[rVV10] C16H4I4N4 (space group P-1) (remark: without LO-TO splitting): highest optical phonon frequency at Γ = 3095 cm^-1